First-principles data

Task: estimate the r2SCAN meta-GGA result for interstitial H near SiO2 on polar GaN faces (4.8 Å into the GaN from interface 2, the N face, (000-1), of GaN against SiO2, bonded to 1 N at charge +1, bonded to 3 Ga at charge -1) (remark: one site in one model; a metastable level in HSE06; the same calculation in HSE06 missed its lab check).
Answer: transition level above valence band of GaN (0/-1) 1.45 eV

Task: estimate the HISS result for a •N≡Ga3 dangling bond with an added F, near the interface of Si3N4 on polar-face GaN (1.1 Å into the GaN from interface 2, the N face, (000-1), of GaN against Si3N4) (remark: one site in one model; a lower structure may be missing; the passivant doesn't stay bonded at the defect; the defect moves or rebonds away from this site; the same calculation in HSE06 missed its lab check).
Answer: transition level above valence band of GaN (0/-1) 1.89 eV and transition level above valence band of GaN (-1/-2) 2.37 eV